formula & case & method & remark & q(EF = E_VBM), a-InGaZnO₄ [e] & q at EF = E_CBM of amorphous InGaZnO₄ [e] \\
\hline
interstitial O near the a-SiO₂/a-InGaZnO₄ interface & a-InGaZnO₄, distance to interface 2: 6.2 Å, bonded neighbors at q = +2: 1 In, 1 O, 1 Zn, at q = -2: 2 Ga, 1 In, 1 Zn & r²SCAN & one site in one model; shallow levels aren't counted; includes a wider rearrangement of the stack; the defect moves or rebonds away from this site; its depth differs with its charge & 2 & -2 \\